crystal; space group; case; theory; remark; hole effective mass (harmonic mean over directions) [mₑ]
ScYO3; P63/mmc; at 9 GPa; PBE; doubtful; 2.381